Q: What does HSE06 on r²SCAN geometries give for an O vacancy (charge +1; the missing O was bonded to 2 In and 1 Ga; nearest metals In at 1.7 Å, Ga at 1.9 Å, In at 2.3 Å, Ga at 3.7 Å and Ga at 3.7 Å) in non-crystalline InGaZnO$_{4}$ (remark: not checked against measurements; a learned potential made the glass; this form is never the stable one in HSE06)?
A: The overall ESR hyperfine broadening from In, Ga and H nuclei (standard deviation σ) is 118.5 mT, the standard deviation of the full EPR spectrum due to In, Ga and H hyperfine splittings excluding the largest-contributing nucleus is 33.3 mT and the participation ratio (PR) of the spin density as a fraction of a roughly 170-atom cell is 0.057.